According to ωB97M-V//r2SCAN+rVV10, the reaction In* + 3 F* + 2 PEt3(g) → In vacancy + InF3(PEt3)2(g) at a top In atom (originally bonded to 6 F) on InF3(01-12) (1.17 nm² cell) (remark: not checked against measurements) has a net reaction energy per atom removed of 1.95 eV. At the RPBE//r2SCAN+rVV10 level, the reaction Zr* + 4 F* + 4 Hhfac(g) → Zr vacancy + Zr(hfac)4(g) + 4 HF(g) at a top Zr atom (originally bonded to 6 F; already out on the surface, 6.4 Å from its lattice site) on fluorinated monoclinic ZrO2(-111), with 18.0 F per nm² (in a rebuilt form of the surface, 1.33 nm² cell) (remark: r2SCAN+rVV10 missed its lab check on which materials etch; the last uptake includes an O atom's return to its site; the surface has many rebuilt forms, and lower ones may exist; the surface is metastable, as it has a lower form) shows a net reaction energy per atom removed of 2.30 eV. According to RPBE//r2SCAN+rVV10, the reaction Zr* + 4 F* + 2 PMe3(g) → Zr vacancy + ZrF4(PMe3)2(g) at a top Zr atom (originally bonded to 6 F) on ZrF4 (amorphous) (1.39 nm² cell) (remark: not checked against measurements; one site of one small amorphous model) has a net reaction energy per atom removed of 0.68 eV. According to HSE06-D3(BJ)//r2SCAN+rVV10, the reaction Co* + 2 Cl* + Hdmae(g) → Co vacancy + CoCl(dmae)(g) + HCl(g) (dmae = 2-dimethylaminoethoxide) at a top Co atom (originally bonded to 5 Cl) on CoCl2(10-14) (1.49 nm² cell) (remark: r2SCAN+rVV10 missed its lab check on which materials etch; its electronic state is in doubt) has a net reaction energy per atom removed of 3.01 eV. According to RPBE//r2SCAN+rVV10, the etch reaction SnF4(s) + 3 HCOOH(g) → SnF(HCOO)3(g) + 3 HF(g) of bulk SnF4 crystal (I4/mmm) (remark: only r2SCAN+rVV10 has a lab check's verdict) has a net reaction energy per atom removed of 0.38 eV. According to ωB97M-V//r2SCAN+rVV10, the etch reaction HfF4(s) + 3 iPrOH(g) → HfF(OiPr)3(g) + 3 HF(g) of bulk HfF4 crystal (C2/c) (remark: only r2SCAN+rVV10 has a lab check's verdict) has a net reaction energy per atom removed of 3.89 eV. According to rev-vdW-DF2//r2SCAN+rVV10, the reaction Cu* + Cl* + CH3SH(g) → Cu vacancy + Cu(SCH3)(g) + HCl(g) at a top Cu atom (originally bonded to 3 Cl) on CuCl(110) (1.60 nm² cell) (remark: r2SCAN+rVV10 missed its lab check on which materials etch; the whole slab distorted, so it may not be the real surface) has a net reaction energy per atom removed of 2.81 eV. At the HSE06-D3(BJ)//r2SCAN+rVV10 level, the reaction Sn* + 4 F* + 4 CH3SH(g) → Sn vacancy + Sn(SCH3)4(g) + 4 HF(g) at a top Sn atom (originally bonded to 5 O and 1 F) on fluorinated rutile SnO2(110), with 9.3 F per nm² (1.29 nm² cell) (remark: r2SCAN+rVV10 missed its lab check on which materials etch; sensitive to the slab's thickness) shows a net reaction energy per atom removed of 4.64 eV. At the r2SCAN+rVV10 level, the etch reaction 1/2 La2O3(s) + 3 HCl(g) + 2 pyridine(g) → LaCl3(py)2(g) + 1.5 H2O(g) (py = pyridine) of bulk La2O3 crystal (P-3m1) shows a net reaction energy per atom removed of -1.95 eV. At the rev-vdW-DF2//r2SCAN+rVV10 level, the reaction Al* + 3 F* + 3 CH3COOH(g) → Al vacancy + Al(CH3COO)3(g) + 3 HF(g) at a top Al atom (originally bonded to 5 F) on 5-fold site of α-AlF3(01-12) (1.92 nm² cell) (remark: r2SCAN+rVV10 missed its lab check on which materials etch) shows a net reaction energy per atom removed of 4.53 eV. According to rev-vdW-DF2//r2SCAN+rVV10, the etch reaction LaCl3(s) + 2 SMe2(g) → LaCl3(SMe2)2(g) of bulk LaCl3 crystal (P63/m) (remark: only r2SCAN+rVV10 has a lab check's verdict) has a net reaction energy per atom removed of 1.30 eV. At the rev-vdW-DF2//r2SCAN+rVV10 level, the reaction Ga* + 3 HCl(g) + N2H4(g) → Ga vacancy holding 3 H + GaCl3(N2H4)(g) at a top Ga atom (originally bonded to 3 O) on bare β-Ga2O3(010) (1.37 nm² cell) (remark: not checked against measurements; the surface is metastable, as it has a lower form) shows a net reaction energy per atom removed of -5.10 eV. According to HSE06-D3(BJ)//r2SCAN+rVV10, the reaction In* + 3 F* + 2 NMe3(g) → In vacancy + InF3(NMe3)2(g) at a top In atom (originally bonded to 3 O and 3 F) on F-terminated bixbyite In2O3(111) (3.4 F nm⁻²) (1.78 nm² cell) (remark: not checked against measurements) has a net reaction energy per atom removed of 3.25 eV. According to HSE06-D3(BJ)//r2SCAN+rVV10, the reaction Al* + 3 HCl(g) + CH3CN(g) → Al vacancy holding 3 H + AlCl3(CH3CN)(g) at a top Al atom (originally bonded to 3 O) on clean α-Al2O3(0001) (1.37 nm² cell) (remark: not checked against measurements) has a net reaction energy per atom removed of -2.50 eV. According to r2SCAN+rVV10, the etch reaction MgF2(s) + H2O(g) → MgF(OH)(g) + HF(g) of bulk MgF2 crystal (P42/mnm) has a net reaction energy per atom removed of 5.04 eV. At the r2SCAN+rVV10 level, the reaction Ga* + 3 F* + 2 HNMe2(g) → GaF(NMe2)2(g) + 2 HF(g) at the added Ga atom (originally bonded to 6 F) on GaF3(01-12) with one added GaF3 unit (2.01 nm² cell) (remark: this method missed its lab check on which materials etch) shows a net reaction energy per atom removed of 3.77 eV. At the rev-vdW-DF2//r2SCAN+rVV10 level, the etch reaction MnCl2(s) + HBr(g) → MnClBr(g) + HCl(g) of bulk MnCl2 crystal (R-3m) (remark: only r2SCAN+rVV10 has a lab check's verdict) shows a net reaction energy per atom removed of 1.81 eV.